- CaLa₂Mg₃ [P4/mmm]: r2SCAN (ρλ)_max (worst transport axis) 26.2 ×10⁻¹⁶ Ω m²
- Sr2ZnInN [P21/m]: r2SCAN+rVV10 imaginary dielectric function ε_2 (interband only) at 3 eV 5.4, imaginary dielectric function ε_2 (interband only) at 5 eV 5.3